Calculated properties

Task: estimate the r²SCAN result for carbon dioxide (CO$_2$) (C2, monoclinic).
Answer: average nearest-neighbor distance around C (CN = 4) 1.395 Å